Q: What does r2SCAN give for Al₂NiPt [No. 225]?
A: The calculated Eg is 0.0 eV.

Q: What does r2SCAN give for Ba2AsBr [R-3m]?
A: The heat of formation is -1.9 eV/atom.